Task: estimate the RPBE-D3//r2SCAN+rVV10 result for SiMe4 adsorbed on bare bixbyite In2O3(111) (molecularly adsorbed at 0.56 per nm²) (remark: not checked against measurements).
Answer: Ead (negative values indicate attraction to the surface) -0.61 eV

Q: What does optB88-vdW//rev-vdW-DF2 give for Co(iPr-dad)2 adsorbed on Co/Si-terminated CoSi(100) precovered with 10.2 H per nm² (1.56 nm² cell, iPr-dad: 1,4-diisopropyl-1,4-diazabutadiene) (remark: the same calculation in rev-vdW-DF2 missed its lab check on clean surfaces)?
A: The adsorption energy, with more negative values meaning stronger binding is -1.60 eV.

Q: What does HSE06-D3//r2SCAN+rVV10 give for WF6 adsorbed on α-quartz SiO2(10-10) with 7.6 vicinal silanols per nm² (coverage 0.76 per nm², intact) (remark: the same calculation in r2SCAN+rVV10 missed its lab check)?
A: The Ead (negative values indicate attraction to the surface) is -0.36 eV.

Task: estimate the ωB97M-V//r2SCAN+rVV10 result for CoCp2 adsorbed on bare GaAs(110) (molecularly adsorbed at 0.74 per nm²) (remark: the same calculation in r2SCAN+rVV10 missed its lab check).
Answer: Ead (negative values indicate attraction to the surface) -0.89 eV

Task: estimate the r2SCAN+rVV10 result for adsorbed BCl₃ on bare Ru(101̄0) (molecularly adsorbed at 1.09 per nm²) (remark: this method missed its lab check; at best metastable, as a reacted form is lower in r2SCAN+rVV10).
Answer: Ead (negative values indicate attraction to the surface) -2.60 eV

Task: estimate the r2SCAN+rVV10//rev-vdW-DF2 result for CH2NH adsorbed on Al/Cu-terminated η2-CuAl(001) (axes b < c < a) (remark: the same calculation in rev-vdW-DF2 missed its lab check).
Answer: adsorption energy, with more negative values meaning stronger binding -2.20 eV and formation energy relative to CH₄(g), NH₃(g) and H₂(g) 0.48 eV

Q: What does r2SCAN+rVV10//rev-vdW-DF2 give for adsorbed SiH₃CH₃ on Si-terminated CoSi₂(111) carrying 5.4 pre-adsorbed Co per nm² (slab area 1.12 × 10⁻¹⁴ cm² per cell) (remark: the same calculation in rev-vdW-DF2 missed its lab check on clean surfaces; may include the slab's own magnetism; an adsorbed state may be short-lived; it may split as it lands)?
A: The adsorption energy, with more negative values meaning stronger binding is -1.73 eV.

Task: estimate the optB88-vdW//rev-vdW-DF2 result for N2 adsorbed on Al/Cu-terminated θ-CuAl2(101) (remark: the same calculation in rev-vdW-DF2 missed its lab check).
Answer: adsorption energy, with more negative values meaning stronger binding -0.12 eV and formation energy w.r.t. NH₃(g) + H₂(g) 1.43 eV

Task: estimate the r2SCAN+rVV10//rev-vdW-DF2 result for MoO2(acac)2 adsorbed on Mo(110) precovered with 14.3 Al per nm² (1.75 nm² cell, acac: acetylacetonate) (remark: the same calculation in rev-vdW-DF2 missed its lab check on clean surfaces).
Answer: adsorption energy, with more negative values meaning stronger binding -6.00 eV

Task: estimate the ωB97M-V//r2SCAN+rVV10 result for NH₂/α-Al₂O₃(0001), hydroxylated (terminal OH: 5.1 nm⁻², bridging OH: 5.1 nm⁻²) (molecularly adsorbed at 0.73 per nm²) (remark: not checked against measurements; at best metastable, as a reacted form is lower in r2SCAN+rVV10; a bond of the surface opens).
Answer: Ead (negative values indicate attraction to the surface) -0.93 eV

Q: What does rev-vdW-DF2//r2SCAN+rVV10 give for acetic acid adsorbed on a free monolayer of MoSe2 (molecularly adsorbed at 0.66 per nm²) (remark: not checked against measurements)?
A: The Ead (negative values indicate attraction to the surface) is -0.27 eV.

Q: What does RPBE//rev-vdW-DF2 give for NH₃* on Rh(111) bearing 2.5 pre-adsorbed N,N′-dimethylacetamidinate (Me-amd) ligands per nm² (1.57 nm² cell, Me-amd: N,N'-dimethylacetamidinate) (remark: the same calculation in rev-vdW-DF2 missed its lab check on clean surfaces)?
A: The adsorption energy, with more negative values meaning stronger binding is -0.05 eV.